First-principles data

r2SCAN+rVV10 predicts that cesium strontium iodide (Cs2SrI4) [I4/mmm] has a ρ of 4.60 g/cm3, a decomposition energy (negative if stable) of 116 meV/atom and a cohesive energy per atom of 3.09 eV atom⁻¹.

r²SCAN gives CaGe2 [I41/amd] a ρ of 4.47 g/cm3 and a Fermi-level density of states of 0.35 per eV per atom.

vdW-DF3-opt2 predicts that matlockite-type BrCaF has a ρ of 3.90 g/cm3 and a decomposition energy (negative if stable) of -32 meV/atom.

r2SCAN+rVV10 gives AsSb [P63mc] a ρ of 4.58 g/cm3, a decomposition energy (negative if stable) of 98 meV/atom and a cohesive energy per atom of 2.84 eV atom⁻¹. Measurements on AsSb (hexagonal, R-3m) find a density of 6 g/cm³ (298 K).

r2SCAN+rVV10 gives YbAgSb2 [P4/nmm] a ρ of 9.11 g/cm3, a decomposition energy (negative if stable) of -25 meV/atom, a cohesive energy per atom of 3.37 eV atom⁻¹ and a Fermi-level density of states of 0.66 per eV per atom.

r²SCAN gives B2Re5SiW2 [P4/mbm] a ρ of 17.57 g/cm3, a cohesive energy per atom of 7.27 eV atom⁻¹ and a Fermi-level density of states of 0.52 per eV per atom.

r²SCAN predicts that barium bismuth scandium oxide (Ba2BiScO5) [I4mm] has a ρ of 6.67 g/cm3, a decomposition energy (negative if stable) of 31 meV/atom and a cohesive energy per atom of 5.47 eV atom⁻¹.

r2SCAN+rVV10 predicts that bismuth palladium telluride (BiPdTe) [P3m1] has a ρ of 9.62 g/cm3, a decomposition energy (negative if stable) of 57 meV/atom, a cohesive energy per atom of 3.47 eV atom⁻¹ and a Fermi-level density of states of 0.46 per eV per atom. In the lab, BiPdTe (michenerite, P213) shows a density of 10 g/cm³ (X-ray density, approximate).

r²SCAN predicts that cadmium niobium oxide (Cd2Nb2O7) [Ima2] has a ρ of 6.16 g/cm3, a decomposition energy (negative if stable) of 11 meV/atom and a cohesive energy per atom of 5.52 eV atom⁻¹. Measurements on Cd2Nb2O7 (cubic, Fd-3m) find a density of 6.28 g/cm³ (298 K).

r²SCAN gives SbP [R3m] a ρ of 5.34 g/cm3, a decomposition energy (negative if stable) of 97 meV/atom, a cohesive energy per atom of 2.87 eV atom⁻¹ and a Fermi-level density of states of 0.08 per eV per atom.

r2SCAN+rVV10 predicts that rubidium silver telluride (RbAgTe) [Pmma] has a ρ of 4.92 g/cm3 and a cohesive energy per atom of 2.85 eV atom⁻¹.

r²SCAN gives calcium gold germanide (Ca4Au5Ge3) [Cm] a ρ of 8.83 g/cm3, a decomposition energy (negative if stable) of 2 meV/atom, a cohesive energy per atom of 3.87 eV atom⁻¹ and a Fermi-level density of states of 0.35 per eV per atom.

r²SCAN gives B2 TiPt [Pm-3m] a ρ of 12.77 g/cm3, a decomposition energy (negative if stable) of 171 meV/atom, a cohesive energy per atom of 6.00 eV atom⁻¹ and a Fermi-level density of states of 1.25 per eV per atom.

r²SCAN predicts that Nb3Au2 [I4/mmm] has a ρ of 12.63 g/cm3, a decomposition energy (negative if stable) of -49 meV/atom, a cohesive energy per atom of 5.42 eV atom⁻¹ and a Fermi-level density of states of 0.68 per eV per atom.

r²SCAN gives titanium molybdenum phosphide (TiMoP2) [P-6m2] a ρ of 5.78 g/cm3, a decomposition energy (negative if stable) of 60 meV/atom, a cohesive energy per atom of 5.22 eV atom⁻¹ and a Fermi-level density of states of 0.16 per eV per atom.

r2SCAN+rVV10 gives AsF6K [R-3] a ρ of 3.27 g/cm3, a decomposition energy (negative if stable) of 26 meV/atom and a cohesive energy per atom of 3.82 eV atom⁻¹.